LDA predicts that Ta$_{5}$TiC$_{3}$ in R3, #146 has a density of states within about 0.4 eV of the Fermi energy of 0.524 states/eV per atom. r²SCAN+rVV10 predicts that a neutral copper-on-lanthanum antisite (Cu$_{La}$) in Al$_{7}$Cu$_{2}$La$_{2}$Ca in C2/m, #12 (36-atom cell) has a density of states within about 0.4 eV of the Fermi energy of 0.392 states/eV per atom. PBEsol gives Fe$_{2}$RuCa$_{3}$O$_{9}$ in P$\bar{3}$m1, #164 a density of states within about 0.4 eV of the Fermi energy of 0.415 states/eV per atom, a spin polarisation near the Fermi level of 21.47 %, a highest Gamma-point phonon wavenumber of the calculated cell of 721.1 cm-1 and a largest single-site spin moment (m$_{max}$) of 2.681 Bohr magnetons. PBEsol gives indium-site lead (Pb$_{In}$) in MnInScSe$_{3}$ in Cmcm, #63 (1 in 6) (remark: not the ground state) a density of states within about 0.4 eV of the Fermi energy of 0.331 states/eV per atom, a spin polarisation near the Fermi level of -42.42 %, a net μ$_{spin}$ per cell of 27.59 Bohr magnetons and a largest single-site spin moment (m$_{max}$) of 3.827 Bohr magnetons. HSE06 gives a neutral tin vacancy (V$_{Sn}$) in BiSnAg$_{2}$Te$_{4}$ in P2/m, #10 (32-atom cell) a density of states within about 0.4 eV of the Fermi energy of 0.314 states/eV per atom. LDA predicts that Be substituting for Fe in bcc Fe in Im-3m (1 in 32) has a density of states within about 0.4 eV of the Fermi energy of 1.041 states/eV per atom, a spin polarisation near the Fermi level of 20.97 %, a net μ$_{spin}$ per cell of 67.25 Bohr magnetons and a largest single-site spin moment (m$_{max}$) of 2.244 Bohr magnetons. HSE06 gives Hg substituting for In (16-fold site) in In6Al7 in R-3m (1 in 24) (remark: doubtful) a density of states within about 0.4 eV of the Fermi energy of 0.361 states/eV per atom. optB88-vdW predicts that MgSr$_{2}$Ba in C2/m, #12 has a density of states within about 0.4 eV of the Fermi energy of 1.054 states/eV per atom. r2SCAN predicts that Cu$_{3}$Ti$_{5}$ in P4/mmm, #123 has a density of states within about 0.4 eV of the Fermi energy of 0.849 states/eV per atom. r2SCAN gives a neutral gold vacancy (V$_{Au}$) in AlAu in P4/nmm, #129 (32-atom cell) a density of states within about 0.4 eV of the Fermi energy of 0.250 states/eV per atom. v2-sregTM gives GaPt$_{5}$Mg in P4/mmm, #123 a density of states within about 0.4 eV of the Fermi energy of 0.737 states/eV per atom. HSE06 gives Cd$_{9}$YCe$_{2}$ in Immm, #71 a density of states within about 0.4 eV of the Fermi energy of 0.277 states/eV per atom, a spin polarisation near the Fermi level of 2.25 % and a largest single-site spin moment (m$_{max}$) of 0.993 Bohr magnetons. HISS gives Nb4B2SnS in P-6m2 (remark: doubtful: the average over energy may be far from the value at the Fermi level itself, and can even change the other way) a density of states within about 0.4 eV of the Fermi energy of 0.294 states/eV per atom. HSE03 gives gallium-site germanium (Ge$_{Ga}$) (next to 4 Bi and 4 Ga) in BiGa$_{3}$ in P4mm, #99 (1 in 24) a density of states within about 0.4 eV of the Fermi energy of 0.416 states/eV per atom. HSE06 predicts that Er on the Ag site in L12 Pt3Ag in Pm-3m (1/8 substitution) has a density of states within about 0.4 eV of the Fermi energy of 0.733 states/eV per atom, a spin polarisation near the Fermi level of -14.19 %, a net μ$_{spin}$ per cell of 4.316 Bohr magnetons and a largest single-site spin moment (m$_{max}$) of 3.172 Bohr magnetons. HSEsol gives copper-site zinc (Zn$_{Cu}$) in Al$_{8}$Cu$_{3}$Ru in Pm$\bar{3}$m, #221 (1 in 6) a density of states within about 0.4 eV of the Fermi energy of 0.334 states/eV per atom. LDA predicts that AlLuC in P2$_{1}$/m, #11 has a density of states within about 0.4 eV of the Fermi energy of 0.142 states/eV per atom. HSE12 gives iron-site scandium (Sc$_{Fe}$) in FeB in Cmcm, #63 (1 in 12) a density of states within about 0.4 eV of the Fermi energy of 0.211 states/eV per atom, a spin polarisation near the Fermi level of -8.07 %, a net μ$_{spin}$ per cell of 28.88 Bohr magnetons and a largest single-site spin moment (m$_{max}$) of 2.971 Bohr magnetons. r2SCAN gives a neutral zinc-on-nickel antisite (Zn$_{Ni}$) (site 1 of 2) in ZnNi$_{6}$Mn in P$\bar{6}$m2, #187 (24-atom cell) a density of states within about 0.4 eV of the Fermi energy of 0.708 states/eV per atom, a spin polarisation near the Fermi level of -45.37 %, a net μ$_{spin}$ per cell of 19.92 Bohr magnetons and a largest single-site spin moment (m$_{max}$) of 3.634 Bohr magnetons. HSE06 gives gallium-site cadmium (Cd$_{Ga}$) in GaCr$_{3}$N in R$\bar{3}$m, #166 (1 in 7) a density of states within about 0.4 eV of the Fermi energy of 0.591 states/eV per atom. LDA gives FeNi$_{3}$ in Cm, #8 a density of states within about 0.4 eV of the Fermi energy of 1.114 states/eV per atom, a spin polarisation near the Fermi level of -59.10 % and a largest single-site spin moment (m$_{max}$) of 2.668 Bohr magnetons. Experiment gives FeNi3 (Pm-3m) an ordered moment of 3 μB (for Fe, ordered alloy, approximate value, neutron scattering). HSE12 predicts that a neutral Al-on-Sn antisite (4-fold site) in La2Ir4AlSn3 in P-4m2 (30-atom cell) has a density of states within about 0.4 eV of the Fermi energy of 0.407 states/eV per atom. PBEsol predicts that nickel-site copper (Cu$_{Ni}$) in NiMgSi$_{3}$ in C2/m, #12 (1 in 10) has a density of states within about 0.4 eV of the Fermi energy of 0.251 states/eV per atom. HISS gives calcium-site yttrium (Y$_{Ca}$) in ZnPd$_{3}$Ca$_{2}$ in R$\bar{3}$m, #166 (1 in 8) a density of states within about 0.4 eV of the Fermi energy of 0.284 states/eV per atom.